crystal & case & theory & remark & result \\
\hline
HCO on Cl/Mo(321) at an Cl precoverage of 7.2 atoms/nm² & A = 1.11 nm² & optB88-vdW//rev-vdW-DF2 & the same calculation in rev-vdW-DF2 missed its lab check on clean surfaces & energy of formation from CH$_{4}$(g), H$_{2}$O(g) and H$_{2}$(g) 0.79 eV; coverage-induced change in adsorption energy from the clean surface (positive if weaker) 0.64 eV \\
O vacancy close to the SiO$_{2}$/Al$_{0.25}$Ga$_{0.75}$N interface for the two polar orientations of Al$_{0.25}$Ga$_{0.75}$N & depth 4.1 Å in a-SiO$_{2}$ from interface 2 with the N face (000$\bar{1}$) of Al$_{0.25}$Ga$_{0.75}$N, site with 2 Si neighbours, E$_{F}$ = E$_{V}$(Al$_{0.25}$Ga$_{0.75}$N), referenced to isolated O$_{2}$ molecules & HISS & one site in one model; not checked against measurements & E^f (q = +2) 2.06 eV; E^f (q = +1) 3.75 eV; E^f (q = 0) 5.23 eV \\
NH$_{2}$ adsorbed on the Ir(111) surface precovered with 6.8 × 10^14 CN/cm² & A = 1.03 nm² & optB88-vdW//rev-vdW-DF2 & the same calculation in rev-vdW-DF2 missed its lab check on clean surfaces; the search may have missed a lower arrangement of the layer & reaction energy of formation from gaseous NH$_{3}$ and gaseous H$_{2}$ -0.51 eV; coverage-induced change in adsorption energy from the clean surface (positive if weaker) -0.03 eV \\
atomically adsorbed hydrogen on I-covered NbSi$_{2}$(10$\bar{1}$2) (Si-terminated, initial I coverage 5.2 per nm²) & A = 1.53 nm² & optB88-vdW//rev-vdW-DF2 & the same calculation in rev-vdW-DF2 missed its lab check on clean surfaces & formation energy w.r.t. H$_{2}$ gas -0.28 eV; coverage-induced change in adsorption energy from the clean surface (positive if weaker) 0.15 eV \\
Ni(CO)$_{2}$* on NiSi$_{2}$(111) (Si-terminated) with 15.6 Ni per nm² pre-adsorbed & A = 1.15 nm² & rev-vdW-DF2 & this method missed its lab check on clean surfaces & formation energy (reference phases: Ni(s), CH$_{4}$(g), H$_{2}$O(g), H$_{2}$(g)) 2.37 eV; coverage-induced change in adsorption energy from the clean surface (positive if weaker) -0.61 eV \\
Al(C$_{2}$H$_{5}$)Cl on Al/Cu-terminated θ-CuAl$_{2}$(101) & - & RPBE//rev-vdW-DF2 & the same calculation in rev-vdW-DF2 missed its lab check & formation energy (reference phases: Al(s), CH$_{4}$(g), HCl(g), H$_{2}$(g)) 0.17 eV \\
CH$_{2}$CHCH(ads) on (Al,Ir)-terminated IrAl(110) with AlCl(ads) already present at 5.9 nm⁻² & A = 1.02 nm² & r²SCAN+rVV10//rev-vdW-DF2 & the same calculation in rev-vdW-DF2 missed its lab check on clean surfaces; the layer rearranges into a higher form than its reference, and a lower one may exist & reaction energy of formation from gaseous CH$_{4}$ and gaseous H$_{2}$ 4.21 eV; coverage-induced change in adsorption energy from the clean surface (positive if weaker) 1.16 eV \\
F_O defect in amorphous InGaZnO$_{4}$ & E$_{F}$ = E$_{CBM}$, chemical potentials from ½F$_{2}$ and ½O$_{2}$, O site with bonds of 1.90 Å to Ga, 2.13 Å to Zn, and 2.18 and 2.25 Å to In before substitution & HISS & a learned potential made the glass; not checked against measurements; one site in one model & defect formation energy E^f[X^q] for q = +1 -0.40 eV \\
an N vacancy near the interface of Si3N4 on Si(111) & 4.5 Å into the amorphous Si3N4 from interface 1, at a site bonded to 3 Si, Fermi level at the VBM of Si, against N2 molecules & r2SCAN & one site in one model; not checked against measurements & E^f (q = +1) 4.58 eV; E^f (q = 0) 4.82 eV; E^f (q = -1) 4.14 eV \\
Al/Ru-terminated RuAl(110) with adsorbed CH$_{2}$CCHC & - & rev-vdW-DF2 & this method missed its lab check & reaction energy of formation from gaseous CH$_{4}$ and gaseous H$_{2}$ 4.26 eV \\
substitutional fluorine impurity (F_O) in an amorphous oxide of In and Ga in the atomic ratio 1:1 & on O site, pre-defect bond distances to Ga/In/In = 1.83/2.09/2.10 Å, E$_{C}$ − E$_{F}$ = 0, w.r.t. ½F$_{2}$ and ½O$_{2}$ & HSE06 (relaxed in HSE06) & a learned potential made the glass; not checked against measurements; one site in one model; includes a lasting rearrangement of the glass & defect formation energy E^f[X^q] for q = +1 -0.94 eV \\
O vacancy near the amorphous-Al$_{2}$O$_{3}$/bixbyite-In$_{2}$O$_{3}$(001) interface & 7.2 Å into the bixbyite In2O3 from interface 2, at a site bonded to 4 In, Fermi level at the VBM of bixbyite In2O3, against O2 molecules & HISS & one site in one model; not checked against measurements & E^f (q = +2) -2.38 eV; E^f (q = +1) 1.09 eV; E^f (q = 0) 4.56 eV \\
Si on C's site near the interface of SiO2 on the polar faces of 4H-SiC (model 3) & 3.8 Å into the 4H-SiC from interface 1, the Si face, (0001), of 4H-SiC against SiO2, at a site bonded to 4 Si, Fermi level at the VBM of 4H-SiC, against Si and graphite & r2SCAN & one site in one model; not checked against measurements & E^f (q = +1) 3.91 eV; E^f (q = 0) 3.95 eV \\
SiH$_{3}$SiH$_{2}$ on Ru(0001) precovered with C5HF6O2 (hfac) at 1.3 per nm² & 1.59 nm² cell, hfac: hexafluoroacetylacetonate & r²SCAN+rVV10//rev-vdW-DF2 & the same calculation in rev-vdW-DF2 missed its lab check on clean surfaces; a bond is so stretched that an adsorbate may be little more than its pieces; an adsorbed state may be short-lived & reaction energy of formation from gaseous SiH$_{4}$ and gaseous H$_{2}$ -5.33 eV \\
CH$_{3}$CHCH$_{3}$/NiAl(100) (Al-terminated) & - & rev-vdW-DF2 & this method missed its lab check & reaction energy of formation from gaseous CH$_{4}$ and gaseous H$_{2}$ 1.02 eV \\
In interstitial near the amorphous Al$_{2}$O$_{3}$/amorphous InGaZn$_{4}$O$_{7}$ interface & 0.7 Å into the amorphous InGaZn4O7 from interface 2, bonded to 5 O at charge +3, bonded to 5 O at charge +1, Fermi level at the VBM of amorphous InGaZn4O7, against tetragonal In & HISS & one site in one model; includes a wider rearrangement of the stack; the defect moves or rebonds away from this site; not converged with the cell's size; a hybrid's energy for a metal is a doubtful reference; not checked against measurements & E^f (q = +3) -8.51 eV \\
CH$_{2}$CHCHC adsorbed on the (010) surface of NiSi with mixed Ni/Si termination (lattice parameters b < a < c) & - & RPBE//rev-vdW-DF2 & the same calculation in rev-vdW-DF2 missed its lab check & reaction energy of formation from gaseous CH$_{4}$ and gaseous H$_{2}$ 4.78 eV \\
interstitial F in non-crystalline In-Zn oxide of metal ratio In:Zn = 1:2 & site where it relaxes to a fluoride ion in the -1 charge state, F coordinated to Zn (1.90 Å) and In (2.44 Å), Fermi level at the CBM, relative to ½F$_{2}$ & r2SCAN & a learned potential made the glass; not checked against measurements; one site in one model; includes a lasting rearrangement of the glass & defect formation energy E^f[X^q] for q = -1 -2.75 eV \\
CN(ads) on (Al,Co)-terminated CoAl(110) with AlCl(ads) already present at 6.6 nm⁻² & A = 0.91 nm² & r²SCAN+rVV10//rev-vdW-DF2 & the same calculation in rev-vdW-DF2 missed its lab check on clean surfaces; an adsorbed state may be short-lived; the slab's lower magnetic state isn't used & energy of formation from CH$_{4}$(g), NH$_{3}$(g) and H$_{2}$(g) 2.05 eV; coverage-induced change in adsorption energy from the clean surface (positive if weaker) 0.32 eV \\
substitutional Al on an Ga site near the amorphous Al$_{2}$O$_{3}$/amorphous InGaZnO$_{4}$ interface & 6.3 Å into the amorphous InGaZnO4 from interface 1, at a site bonded to 4 O, Fermi level at the VBM of amorphous InGaZnO4, against fcc Al and α-Ga & HISS & one site in one model; a hybrid's energy for a metal is a doubtful reference; not checked against measurements & E^f (q = 0) -2.87 eV \\
Sc(N(CH3)2) adsorbed on Sc/Si-terminated ScSi(010) (axes c < a < b) & - & optB88-vdW//rev-vdW-DF2 & the same calculation in rev-vdW-DF2 missed its lab check & formation energy (reference phases: Sc(s), CH$_{4}$(g), NH$_{3}$(g), H$_{2}$(g)) 1.09 eV \\
Si vacancy near the interface of a HfO$_{2}$/SiO$_{2}$ bilayer on Si$_{0.75}$Ge$_{0.25}$(001) strained to match Si & 4.5 Å into the Si0.75Ge0.25 from interface 4, the lower (001) face of Si0.75Ge0.25 against SiO2, at a site bonded to 1 Ge + 3 Si, Fermi level at the VBM of Si0.75Ge0.25, against Si & r2SCAN & one site in one model; includes a wider rearrangement of the stack; not checked against measurements & E^f (q = 0) 3.16 eV \\
near-interface Ga vacancy, Al$_{2}$O$_{3}$ on As-terminated (001) In$_{0.5}$Ga$_{0.5}$As & 2.4 Å into the In0.5Ga0.5As from interface 2, the lower As-terminated (001) face of In0.5Ga0.5As against Al2O3, at a site bonded to 4 As, Fermi level at the VBM of In0.5Ga0.5As, against α-Ga & r2SCAN & one site in one model; the defect moves or rebonds away from this site; not converged with the cell's size; not checked against measurements & E^f (q = +3) 2.03 eV; E^f (q = +2) 2.42 eV; E^f (q = -1) 2.59 eV \\
V_Si near the interface of SiO$_{2}$ on a strain-relaxed Si$_{0.5}$Ge$_{0.5}$(001) substrate & 3.3 Å into Si$_{0.5}$Ge$_{0.5}$ from interface 2, site bonded to 2 Ge + 2 Si, E$_{F}$ at the Si$_{0.5}$Ge$_{0.5}$ VBM, against Si & HSE06 & one site in one model; a nearby site is lower; a lower state of another sort isn't counted; includes a wider rearrangement of the stack; not checked against measurements & E^f (q = 0) 3.32 eV \\
Ni(CH$_{2}$CHCH$_{2}$) at Ni-terminated Ni$_{2}$Si(100) (δ phase, b < a < c axis convention) precovered by 8.6 SiCl per nm² & A = 1.05 nm² & rev-vdW-DF2 & this method missed its lab check on clean surfaces; the layer rearranges into a lower form than its reference & formation energy referenced to solid Ni and gas-phase CH$_{4}$ and H$_{2}$ 3.86 eV \\
substitutional Si on an Hf site near the amorphous HfO$_{2}$/amorphous InGaZn$_{4}$O$_{7}$ interface & 5.4 Å into the amorphous HfO2 from interface 1, at a site bonded to 7 O, Fermi level at the VBM of amorphous InGaZn4O7, against Si and hcp Hf & HSE06 & one site in one model; not converged with the cell's size; a hybrid's energy for a metal is a doubtful reference; not checked against measurements & E^f (q = 0) 2.99 eV \\
CH$_{2}$CHCH$_{2}$ on Si-terminated PtSi(011) (cell axes b < a < c) pre-covered with 12.7 Pt/nm² & A = 1.58 nm² & rev-vdW-DF2 & this method missed its lab check on clean surfaces; the surface itself rearranges; the layer rearranges into a lower form than its reference; the layer has a lower arrangement that the search missed; the layer is metastable & reaction energy of formation from gaseous CH$_{4}$ and gaseous H$_{2}$ 1.84 eV \\
CH adsorbed on the Rh (100) facet & - & r²SCAN+rVV10//rev-vdW-DF2 & the same calculation in rev-vdW-DF2 missed its lab check & reaction energy of formation from gaseous CH$_{4}$ and gaseous H$_{2}$ 0.29 eV \\
interstitial hydrogen near the Al$_{2}$O$_{3}$/Si(001) heterointerface & 3.7 Å into the Si from interface 1, the upper (001) face of Si against Al2O3, bonded to 2 Si at charge +1, bonded to 1 Si at charge -1, Fermi level at the VBM of Si, against H2 molecules & HISS & one site in one model; its depth differs with its charge; not checked against measurements & E^f (q = +1) 0.53 eV \\
interstitial O in non-crystalline In-Ga oxide of metal ratio In:Ga = 1:5 & at a site where it rests at charge 0 as a peroxide ion, with O bonded to Ga at 1.87 Å, Ga at 2.12 Å, and O bonded to Ga at 1.89 Å, Fermi level at the conduction band minimum, against ½O2 & HISS & a learned potential made the glass; not checked against measurements, and a related check on crystals missed; one site in one model; includes a lasting rearrangement of the glass & defect formation energy E^f[X^q] for q = -2 -2.84 eV \\
Al(N(CH3)2)Cp adsorbed on Al-terminated Ni2Al3(10-11) & - & r²SCAN+rVV10//rev-vdW-DF2 & the same calculation in rev-vdW-DF2 missed its lab check & formation energy (reference phases: Al(s), CH$_{4}$(g), NH$_{3}$(g), H$_{2}$(g)) 6.27 eV \\
an O vacancy near the interface of amorphous Y2O3 on amorphous SiO2 & 2.7 Å into the amorphous Y2O3 from interface 1, at a site bonded to 4 Y, Fermi level at the VBM of amorphous Y2O3, against O2 molecules & r2SCAN & one site in one model; a nearby site is lower; a lower state of another sort isn't counted; not checked against measurements & E^f (q = +1) 3.68 eV \\